Compound, System, Method, Remark, "Lowest unoccupied level of the slab (after the step, with any gaseous product gone, relative to vacuum) [eV]"
"H-Si(100) surface (2×1, 1 H on each dimer atom)", "etch step (*Si)2(*SiH)Si• + CH3F(g) → (*Si)2(*SiH)SiF + CH3(g) (the dangling bond taking F from CH3F), cell area 1.18 nm²", HSE06-D3(BJ)//r2SCAN+rVV10, "its k-points omit Γ, so the gap may be too wide", -3.61
α-cristobalite SiO2(101) surface with 4.9 single silanol groups/nm², "reaction O-GeMe3* + H → O-GeMe2* + CH4 (ligand's removal by a hydrogen atom; following O-H* + GeMe4 → O-GeMe3* + CH4; the grafted Ge is bonded to one O of the surface), cell area 1.63 nm²", HSE06-D3(BJ)//r2SCAN+rVV10, -, -3.14
"β-Si3N4(0001) (NH2: 6.0/nm², NH: 6.0/nm²)", "reaction N-H* + YCp3 → N-Y(C5H5)2* + CpH (first ligand exchange), cell area 1.50 nm²", HSE06-D3(BJ)//r2SCAN+rVV10, -, -1.52